DFT results

r2SCAN with HSE06 band edges run on Gd/BP(001) interface (remark: this method failed a lab check: a barrier's change between two contacts on one III–V crystal; this method failed a lab check: a barrier's change between two nitrides or other such compounds on Si or Ge; 4f levels left out) finished: Schottky barrier height for electrons = 0.78 eV, Schottky barrier height for holes = 1.17 eV
r2SCAN with HSE06 band edges run on ErSi/Si(001) interface, with segregated In (remark: this method failed its lab check; 4f levels left out) finished: Schottky barrier height for electrons = 0.54 eV, Schottky barrier height for holes = 0.58 eV
r2SCAN with HSE06 band edges run on Au/c-BN(110) interface (remark: this method failed its lab check) finished: Schottky barrier height for electrons = 2.54 eV, Schottky barrier height for holes = 3.24 eV
r2SCAN+rVV10 with HSE06 band edges run on P6/mmm NbAu2(10-10) on Pnma GeSe(100) (remark: this method failed a lab check: a barrier's change between two metals on one substrate) finished: Schottky barrier height for electrons = 0.39 eV, Schottky barrier height for holes = 0.94 eV
r2SCAN+rVV10 with HSE06 band edges run on Au(111)/CdF2(111) (fluorite type) finished: Schottky barrier height for electrons = 1.18 eV
r2SCAN with HSE06 band edges run on WIr/AlGaN2(0001) interface (remark: this method failed its lab check) finished: Schottky barrier height for electrons = 1.52 eV, Schottky barrier height for holes = 2.66 eV
r2SCAN+rVV10 with HSE06 band edges run on Cd(0001)–monolayer MoSSe (Se side down) interface (remark: this method failed a lab check: a barrier's change between two contacts, against spectra) finished: Schottky barrier height for electrons = 0.507 eV, Schottky barrier height for holes = 1.441 eV
r2SCAN with HSE06 band edges run on AuSb2/Si(110) interface (remark: this method failed its lab check) finished: Schottky barrier height for electrons = 0.70 eV, Schottky barrier height for holes = 0.42 eV
r2SCAN with HSE06 band edges run on NbRh3/c-BN(001) interface (remark: this method failed its lab check) finished: Schottky barrier height for electrons = 3.44 eV, Schottky barrier height for holes = 2.34 eV
r2SCAN with HSE06 band edges run on ZrRu2/GaN(000-1) interface (remark: this method failed its lab check) finished: Schottky barrier height for electrons = 0.57 eV, Schottky barrier height for holes = 2.59 eV
HSE06 run on H as an interstitial at the interface of CoSi2(110) on Si(110), 1.59×10¹⁴ per cm² (remark: an idealized interface; the same calculation in r2SCAN failed its lab check) finished: Schottky barrier height for electrons, φ_Bn = 0.56 eV, Φ_Bp = 0.59 eV
r2SCAN with hybrid band edges run on Si0.9Al0.1O0.78N0.78/4H-SiC interface (remark: a learned potential made the glass; this method failed a lab check: barrier for electrons) finished: conduction-band edge of Si0.9Al0.1O0.78N0.78 above that of 4H-SiC = 2.324 eV
HSE06 run on interfacial aluminum impurity on silicon lattice sites, PtSi(001) on Si(001), 0.84×10¹⁴ per cm² (remark: an idealized interface; the same calculation in r2SCAN failed its lab check) finished: Schottky barrier height for electrons, φ_Bn = 0.85 eV, Φ_Bp = 0.30 eV
r2SCAN+rVV10 with HSE06 band edges run on hexagonal Hf(0001) on orthorhombic SrV2O6(001) (remark: this method failed a lab check: a barrier's change between two metals on one substrate) finished: Schottky barrier height for electrons = 0.53 eV, Schottky barrier height for holes = 3.67 eV
r2SCAN with HSE06 band edges run on EuSi2 on Si(001), with segregated Zr (remark: this method failed its lab check) finished: Schottky barrier height for electrons = 0.39 eV, Schottky barrier height for holes = 0.73 eV
r2SCAN with HSE06 band edges run on Y3Ge5/6H-SiC(000-1) interface (remark: this method failed its lab check) finished: Schottky barrier height for electrons = 2.48 eV, Schottky barrier height for holes = 0.43 eV